Computed values

Within r2SCAN, Ru replacing Co in rhombohedral Hf2MnCo3 [R-3m] (1 in 12) is found to have a density of states within about 0.4 eV of the Fermi energy of 0.785 states/eV per atom, a spin polarization ratio near the Fermi energy of -28.04 % and a maximum atom-resolved spin moment of 2.899 μ_B.
Within HSE06, a neutral Ge monovacancy in cubic Zr4Co7Ge6 [Im-3m] (34-atom cell) is found to have a density of states within about 0.4 eV of the Fermi energy of 0.339 states/eV per atom.
Pb replacing Mg in tetragonal SrMg2InGe [I4mm] (1 in 10) was studied in r2SCAN+SOC, where its density of states within about 0.4 eV of the Fermi energy equals 0.324 states/eV per atom.
Within BLYP, Ca2HfZrSb4 [P2/m] is found to have a density of states within about 0.4 eV of the Fermi energy of 0.262 states/eV per atom.
tetragonal Ta4CoP [I422] was studied in HISS, where its density of states within about 0.4 eV of the Fermi energy equals 0.288 states/eV per atom.
La replacing Sc in trigonal Sc3Ir2Ga3 [P31m] (1 in 9) was studied in r2SCAN, where its density of states within about 0.4 eV of the Fermi energy equals 0.483 states/eV per atom.
Within LDA, a neutral C monovacancy (next to 3 Ta and 2 Ti) in monoclinic Ta3TiC3Si [Cm] (24-atom cell) is found to have a density of states within about 0.4 eV of the Fermi energy of 0.387 states/eV per atom.
Zn replacing Ge (next to 1 Ge, 4 Hf and 4 Ta) in monoclinic Hf2Ta3Ge4 [P2_1/c] (1 in 16) was studied in r2SCAN, where its density of states within about 0.4 eV of the Fermi energy equals 0.286 states/eV per atom.
Zn replacing In in orthorhombic Ag5In2Sn [Pmmm] (25% Zn) was studied in MS0, where its density of states within about 0.4 eV of the Fermi energy equals 0.298 states/eV per atom.
Within r2SCAN, a neutral Ru monovacancy in monoclinic Ru2O5 [C2/m] (28-atom cell) is found to have a density of states within about 0.4 eV of the Fermi energy of 0.512 states/eV per atom.
La replacing Sr in rhombohedral Sr2PtNiO6 [R-3] (1 in 6) was studied in PBEsol, where its density of states within about 0.4 eV of the Fermi energy equals 0.582 states/eV per atom, its spin polarization ratio near the Fermi energy equals 4.80 %, its total spin magnetic moment of the cell equals 0.983 μ_B and its maximum atom-resolved spin moment equals 0.528 μ_B.
orthorhombic Co5RuGe2Si [Amm2] was studied in r2SCAN+rVV10, where its density of states within about 0.4 eV of the Fermi energy equals 0.739 states/eV per atom, its spin polarization ratio near the Fermi energy equals -62.34 %, its maximum atom-resolved spin moment equals 1.576 μ_B and its E_mix (ref. Ru6Ge2Si and Co6Ge2Si, both P-62m) equals -15.88 meV per atom.
Within rev-vdW-DF2, Al replacing Sn in trigonal HfSnTe4 [P3m1] (1 in 4) is found to have a density of states within about 0.4 eV of the Fermi energy of 0.423 states/eV per atom.
A neutral La interstitial in La4Ge3 [I-43d] (28-atom cell) was studied in HSE06 (remark: doubtful), where its density of states within about 0.4 eV of the Fermi energy equals 0.451 states/eV per atom.
Nb replacing Ta in cubic K2TaRuO6 [Fm-3m] (1 in 4) was studied in r2SCAN (remark: not the ground state; doubtful), where its density of states within about 0.4 eV of the Fermi energy equals 0.183 states/eV per atom, its spin polarization ratio near the Fermi energy equals 42.73 %, its total spin magnetic moment of the cell equals 11.26 μ_B and its maximum atom-resolved spin moment equals 1.823 μ_B.
Within MS-B86bl, O substituting for N (site 1 of 3) in ZrNb3CN3 [P3m1] (1 in 12) is found to have a density of states within about 0.4 eV of the Fermi energy of 0.360 states/eV per atom.